Calculated properties

AuInBi [P63mc, no. 186], (11-20)-oriented surface, 9.0 Å thick layer by HSE06 (remark: doubtful: it includes the strain energy of another functional's geometry) -> surface energy γ 0.28 J m⁻²
Y4RuIr2 [R-3m, no. 166], (10-11)-oriented surface, 8.1 Å thick layer by BLYP (remark: doubtful: it includes the strain energy of another functional's geometry) -> surface energy γ 1.14 J m⁻²
Cs2SiH2F4 [C2/m, no. 12], (010)-oriented surface, 11.8 Å thick layer by r²SCAN -> surface energy γ 0.39 J m⁻²
CrIr2Pd [R-3m], (10-10) surface, 7.7 Å film by r²SCAN -> surface energy γ 2.62 J m⁻²
SrSn2Ge2 [P-3m1, no. 164], (10-11)-oriented surface, 10.6 Å thick layer by MS0 (remark: doubtful: it includes the strain energy of another functional's geometry) -> surface energy γ 0.48 J m⁻²
MoPd2 [R-3m, no. 166], (0001)-oriented surface, 20.2 Å thick layer by LDA (VWN) (remark: doubtful: it includes the strain energy of another functional's geometry) -> surface energy γ 1.52 J m⁻²
NbRu2Fe [P4/mmm], (110) surface, 4.4 Å film by HSE06 (remark: doubtful: it includes the strain energy of another functional's geometry) -> surface energy γ 2.54 J m⁻²
BaSi [Pnma, no. 62], (010)-oriented surface, 6.1 Å thick layer by PBEsol -> surface energy γ 0.68 J m⁻²
FeIr5In4 [P4/mmm, no. 123], (110)-oriented surface, 8.5 Å thick layer by HSE06 (remark: doubtful: it includes the strain energy of another functional's geometry) -> surface energy γ 1.72 J m⁻²
RhPtCu4 [P4/mmm, no. 123], (101)-oriented surface, 10.5 Å thick layer by PBEsol -> surface energy γ 2.05 J m⁻²
SrCF [C2/m, no. 12], (010)-oriented surface, 6.1 Å thick layer by HSE06 -> surface energy γ 0.66 J m⁻²
Pt3Ge2Si2 [C2/m, no. 12], (001)-oriented surface, 10.0 Å thick layer by HSE06 (remark: doubtful: it includes the strain energy of another functional's geometry) -> surface energy γ 1.29 J m⁻²
Y2IrIn [P4/mmm, no. 123], (110)-oriented surface, 12.1 Å thick layer by r²SCAN -> surface energy γ 1.08 J m⁻²
PbCd4Te5 [Imm2], (100) surface, 9.2 Å film by HSE06 -> surface energy γ 0.19 J m⁻²
ScNbCo2Sb2 [Pmn21, no. 31], (010)-oriented surface, 8.4 Å thick layer by r2SCAN+rVV10 -> surface energy γ 2.26 J m⁻²
CoCu3Sn6 [P21/c, no. 14], (001)-oriented surface, 4.6 Å thick layer by PBEsol -> surface energy γ 0.84 J m⁻²
Cs3PtO4 [I4/mmm, no. 139], (100)-oriented surface, 10.1 Å thick layer by PBEsol -> surface energy γ 0.43 J m⁻²
Nb2Fe [I4/mcm, no. 140], (100)-oriented surface, 9.0 Å thick layer by PET-OMat-S (machine-learned potential) -> surface energy γ 2.32 J m⁻²
MgYCu2 [Fm-3m, no. 225], (110)-oriented surface, 9.3 Å thick layer by PBEsol -> surface energy γ 1.18 J m⁻²
fluorite-type PtAl2 [Fm-3m, no. 225], (311)-oriented surface, 10.7 Å thick layer by MACE-MPA-0 (machine-learned potential) -> surface energy γ 1.50 J m⁻²
IrNi3B2 [C2/m, no. 12], (110)-oriented surface, 10.1 Å thick layer by HSE06 (remark: doubtful: it includes the strain energy of another functional's geometry) -> surface energy γ 2.37 J m⁻²
Y2RuIn3 [P63/mmc, no. 194], (10-10)-oriented surface, 10.0 Å thick layer by PBEsol -> surface energy γ 1.11 J m⁻²
ordered InAs0.5Sb0.5 [P4/nmm, no. 129], (100)-oriented surface, 5.7 Å thick layer by PBEsol -> surface energy γ 0.33 J m⁻²
TiBi2 [Fddd, no. 70], (100)-oriented surface, 8.6 Å thick layer by HSE06 (remark: doubtful: it includes the strain energy of another functional's geometry) -> surface energy γ 0.77 J m⁻²